First-principles data

[r²SCAN+rVV10] initially bare diamond(100), with symmetric dimers (2×1), after adsorbing 11.9 HF per nm², simulation cell with a 1.01 nm² cross-section parallel to the surface (remark: r2SCAN+rVV10's magnetism here may be an artefact): mean Bader charge of added F bonded to 1 C = -0.68 e, mean F-C bond length for added F bonded to 1 C = 1.386 Å